First-principles data

ZrTiSi4 in Amm2, at 4 GPa / GGA-PBEsol / maximum distance from Zr to its first-shell neighbors: 2.960 Å / volume change: -2.758 %
Hf<sub>4</sub>Zr<sub>2</sub>NbN<sub>7</sub> in #12, +3% [001] uniaxial strain / GGA-PBE / maximum distance from Zr to its first-shell neighbors: 2.366 Å / average lateral strain: -0.902 %
HfZr<sub>3</sub>O<sub>8</sub> in #21, (100)-plane biaxial strain: +1.5% / LDA / maximum distance from Zr to its first-shell neighbors: 2.151 Å / (100) out-of-plane strain: -1.956 %
Zr<sub>2</sub>WMoN<sub>4</sub> in #8, (001)-plane biaxial strain: -0.5% / r²SCAN / maximum distance from Zr to its first-shell neighbors: 2.314 Å / (001) out-of-plane strain: 0.325 %
PZT 50/50 in #38 / LDA / maximum distance from Zr to its first-shell neighbors: 2.278 Å
Ge2TaZr in Pmm2, No. 25, at 10 GPa / GGA-PBEsol / maximum distance from Zr to its first-shell neighbors: 3.016 Å / volume change: -5.867 %
Zr<sub>2</sub>TaCo<sub>2</sub>Si<sub>3</sub> in #36, (001)-plane biaxial strain: -1.6% / GGA-PBEsol / maximum distance from Zr to its first-shell neighbors: 3.415 Å / (001) out-of-plane strain: 1.091 %
HfZrTiN<sub>3</sub> in #44, +1.6% [100] uniaxial strain / r²SCAN / maximum distance from Zr to its first-shell neighbors: 2.304 Å / average lateral strain: -0.389 %
ZrSi<sub>2</sub>O<sub>6</sub> in #21, -2% [010] uniaxial strain / GGA-PBEsol / maximum distance from Zr to its first-shell neighbors: 1.945 Å / average lateral strain: 0.688 %
ZrTi<sub>7</sub>N<sub>4</sub> in #8, (001)-plane biaxial strain: +2% / GGA-PBEsol / maximum distance from Zr to its first-shell neighbors: 2.201 Å / (001) out-of-plane strain: -1.876 %
Hf2Zr4C3N3 in C2/m, -1.2% biaxial strain in the (100) plane / GGA-PBE / maximum distance from Zr to its first-shell neighbors: 2.355 Å / (100) out-of-plane strain: 0.675 %
ZrTiH<sub>2</sub> in #6, (001)-plane biaxial strain: +0.75% / GGA-PBE / maximum distance from Zr to its first-shell neighbors: 2.047 Å / (001) out-of-plane strain: -0.602 %
ZrTiSe<sub>4</sub> in #10, (100)-plane biaxial strain: +3% / PBE+D3(BJ) / maximum distance from Zr to its first-shell neighbors: 2.688 Å / (100) out-of-plane strain: -1.448 %
Hf2ZrNbO8 in Pmm2, +2% uniaxial strain along [100] / GGA-PBEsol / maximum distance from Zr to its first-shell neighbors: 2.087 Å / average lateral strain: -0.624 %
Zr<sub>5</sub>TiN<sub>6</sub> in #47, (001)-plane biaxial strain: -3% / r²SCAN / maximum distance from Zr to its first-shell neighbors: 2.307 Å / (001) out-of-plane strain: 2.042 %
ZrTi<sub>3</sub>Si<sub>3</sub>Ge in #6, (001)-plane biaxial strain: -4.5% / GGA-PBEsol / maximum distance from Zr to its first-shell neighbors: 2.927 Å / (001) out-of-plane strain: 4.792 %